r²SCANh gives monoclinic Ni$_{16}$CoSi$_7$O$_{32}$ in Cm a band gap by r2SCANh of 1.92 eV.